Compound, Space group, System, Theory, Remark, Result
diamond-cubic Ge, "Fd3̄m, no. 227", Pd on a lattice site, DFT-HSE06, "an unsure finite-size correction; spin-orbit coupling matters here, and is left out; less sure for a partly filled d or f shell; a charge may not be stable; this method missed its lab check", transition level above valence band (-1/-2) 0.74 eV; transition level below conduction band (-1/-2) 0.02 eV
the gas-phase dissociative electron attachment e⁻ + RuEt(CO) → Ru(CO)⁻ + C2H5, -, -, CCSD(T)//ωB97X-D3(BJ), not checked against measurements; spin-contaminated, thermochemical threshold energy at 0 K 1.24 eV
OH-terminated amorphous SiO₂ (4.1 OH nm⁻²), -, "(tert-butyl)(dimethylamino)dimethylsilane adsorbed, 10 Pa gas pressure, 1.45 nm² cell", transition-state theory on r2SCAN+rVV10, not checked against measurements; one patch of a glass that a learned potential made; the slab has a lower form, "log10 of the equilibrium fractional coverage by the intact molecule, ignoring reactions (250 °C) -5.8"
"OH-terminated m-HfO₂(1̄11) (terminal OH: 2.3 nm⁻², bridging OH: 2.3 nm⁻²)", -, "Hf atom (in C12H15HfO; bonded to O and 10 C, and to O of the surface) of the adsorbed product of the step O-Hf(MeCp)2(OMe)* + H2O → O-Hf(MeCp)2(OH)* + MeOH (earlier: Hf(MeCp)2Me(OMe) binds at O-H and loses Me as CH4), adsorbate coverage of 0.76 per nm²", r2SCAN ΔSCF on r2SCAN+rVV10 geometries, "its lab check passed, but had no case like this; the product may have lower forms; less sure for a transition metal in a compound", core-level Hf 4f7/2 binding-energy shift (relative to the substrate's own line) -0.03 eV; initial-state part of the Hf 4f7/2 shift (relative to the substrate's own line) 0.11 eV; final-state (screening) part of the Hf 4f7/2 shift (relative to the substrate's own line) -0.14 eV
melt-quenched amorphous InGaZnO₄ (quench rate 270 K/ps), -, "O atom (bonded to 2 Ga and 1 Zn; 2.79 Å from the defect) at interstitial H (charge -1; as H on metal; nearest metals Ga at 1.6 Å, Ga at 2.3 Å, In at 2.5 Å, Ga at 3.0 Å and Ga at 3.2 Å)", DFT-r2SCAN, "not checked against measurements; a learned potential made the glass; usually not the lowest form at this charge; without the cell's charged background, about 0.2 eV higher per unit of positive charge; with the core hole its sign may differ", initial-state O 1s binding-energy shift (relative to its element's mean in the defect-free film) -0.01 eV; initial-state O 1s binding-energy shift (relative to the same atom without the defect) -0.12 eV
initially bare wurtzite ZnO(101̄0) with 6.0 O per 100 Å² each replaced by 2 Br, -, simulation cell with a 1.34 nm² cross-section parallel to the surface, HSE06//r2SCAN+rVV10, -, highest occupied level of the slab (relative to vacuum) -6.91 eV; lowest unoccupied level of the slab (relative to vacuum) -5.45 eV
Cu, "Fm3̄m, no. 225", "vacancy-assisted diffusion of substitutional vanadium on Cu sites, path: the lowest for long-range travel", DFT-PBEsol, this method missed its lab check, migration barrier at a hydrostatic volume change of -1.5% 0.780 eV; migration barrier at a hydrostatic volume change of +1.5% 0.730 eV; migration barrier at -2% biaxial strain in the (111) plane in the most favourable orientation 0.778 eV; migration barrier at +2% biaxial strain in the (111) plane in the most favourable orientation 0.706 eV; migration barrier at -1% strain under uniaxial stress along [100] in the most favourable orientation 0.720 eV; migration barrier at +1% strain under uniaxial stress along [100] in the most favourable orientation 0.694 eV
Re at the Σ11 (113) symmetric tilt grain boundary about [11̄0] in bcc Mo, -, one solute per 0.99 nm² of boundary area, DFT-r2SCAN, this method missed its lab check, segregation energy from a substitutional site in bulk Mo (negative if bound) (most stable site) -0.47 eV
gas-phase reaction e + Si₂H₅Cl → Si₂H₅ + Cl⁺ + 2e, -, parent molecule: chlorodisilane, r2SCAN-D4//ωB97X-D3(BJ), not checked against measurements, thermochemical threshold energy at 0 K 17.42 eV
Sn-on-Nb substitutional defect at the 180° ferroelectric domain wall parallel to (112̄0) in R3c LiNbO₃, -, "Y wall, q = -1, defect at rhombohedral fractional coordinates (0.5, 0.5, 0.5) of the non-polar parent, wall area per defect 82 Å²", r2SCAN+rVV10, -, shortest bond of Sn (at its best place at the wall) 2.01 Å; Bader charge of Sn (at its best place at the wall) 2.63 e; shortest bond of Sn (in its preferred domain) 2.01 Å; Bader charge of Sn (in its preferred domain) 2.62 e
cyclo[C(CH₂CH₃)(SiH₃)CHCHCHCH]* → EtCp* + SiH₃* on Si-terminated CoSi₂(111), -, -, harmonic transition-state theory on rev-vdW-DF2, this method missed its lab check on barriers, "log10 of the forward rate constant in s⁻¹ (200 °C) 5.0; log10 of the forward rate constant in s⁻¹ (300 °C) 6.3; log10 of the forward rate constant in s⁻¹ (400 °C) 7.2; log10 of the backward rate constant in s⁻¹ (300 °C, per site at unit coverages) -3.7; log10 of the reaction probability per collision from the gas (300 °C) -6.1"
rutile TiO2, -, "(001) film strained 50% of the way to the lattice of MoO2, space group I-4, the ideal rutile cell's axes a ≤ b", DFT (LDA), the same calculation in PBEsol on the r2SCAN+rVV10 structure missed its lab check, optical permittivity along a 6.78; optical permittivity along b 6.78; optical permittivity along c 8.69